Calculated properties

amorphous HfO2 with 6.7 OH per nm², surface O atom (bonded to H and Hf, and to Hf of the adsorbate; accepting an H bond from O; 1.7 Å below the adsorbate-free surface's top heavy atom) beside the adsorbed product of the step O-Hf(C5H5)(NMe2)2* + H2O → O-Hf(C5H5)(NMe2)(OH)* + HNMe2 (earlier: HfCp(NMe2)3 binds at O-H and loses NMe2 as HNMe2), coverage 0.84 per nm²; r2SCAN+rVV10 (remark: one small patch, and a learned potential made the glass; the product may have lower forms); d_O-H: 0.97 angstrom; d_O-Hf: 2.19 angstrom; distance from surface O to the bonded Hf atom of the adsorbate: 2.37 angstrom; acceptor···H separation in the H bond accepted from O–H: 1.97 angstrom
α-cristobalite SiO2(101) with 4.9 Q³ silanols/nm², surface O atom (bonded to H and Si, and to Ni of the adsorbate; 0.4 Å below the adsorbate-free surface's top heavy atom) beside the adsorbed product of the step O-H* + Ni(iPr-amd)2 → O-Ni(iPr-amd)* + HiPr-amd (iPr-amd = N,N'-diisopropylacetamidinato), surface concentration Γ = 0.61 nm⁻²; r2SCAN+rVV10 (remark: the product may have lower forms); d_O-H: 0.97 angstrom; d_O-Si: 1.66 angstrom; distance from surface O to the bonded Ni atom of the adsorbate: 2.11 angstrom